Computed values

the Ca₃PN(110) [Pm3̄m]/Pb₂ZrTiO₆(100) [I4mm] [perovskite (110)] heterojunction was studied in r2SCAN+rVV10 with HSE06 band edges, where its valence band offset E_v(film) − E_v(substrate) equals 2.53 eV and its conduction band offset E_c(film) − E_c(substrate) equals 1.04 eV.

Within r2SCAN+rVV10 with HSE06 band edges, the Ca₃VN₃(100) [Cmcm]/Sr₃BiN(100) [Pm3̄m] heterojunction (remark: this method missed its lab check) is found to have a valence band offset E_v(film) − E_v(substrate) of -0.51 eV.

Within r2SCAN+rVV10 with HSE06 band edges, R3m MoS2(0001) on R-3m Bi2Te3(0001) is found to have a valence band offset E_v(film) − E_v(substrate) of -0.46 eV and a conduction band offset E_c(film) − E_c(substrate) of 0.87 eV.

the BiFeO₃(112̄0) [R3c]/Si₃N₄(101̄0) [P6₃/m] heterojunction was studied in r2SCAN+rVV10 with HSE06 band edges, where its valence band offset E_v(film) − E_v(substrate) equals -0.78 eV and its conduction band offset E_c(film) − E_c(substrate) equals -3.19 eV.

Within r2SCAN+rVV10 with HSE06 band edges, the Sr₂Si(001) [Pnma]/LaAsTe(100) [Pnma] heterojunction (remark: this method missed its lab check) is found to have a valence band offset E_v(film) − E_v(substrate) of -0.12 eV.

P-4m2 AlInAs2(001) [zincblende (100)] on I-42d CdSnAs2(100), fit 4 was studied in r2SCAN+rVV10 (remark: not checked against measurements), where its valence band offset E_v(film) − E_v(substrate) equals -0.20 eV.

I-42d MgGeP2(001) on P-4m2 AlInP2(001) [zincblende (100)], fit 2 was studied in r2SCAN+rVV10 with HSE06 band edges (remark: not checked against measurements), where its valence band offset E_v(film) − E_v(substrate) equals 0.00 eV and its conduction band offset E_c(film) − E_c(substrate) equals -0.10 eV.

Within r2SCAN+rVV10 with HSE06 band edges, the CuAlTe₂(110) [I4̄2d]/PbSe(110) [Fm3̄m] heterojunction (remark: this method missed its lab check) is found to have a valence band offset E_v(film) − E_v(substrate) of 0.00 eV and a conduction band offset E_c(film) − E_c(substrate) of 1.96 eV.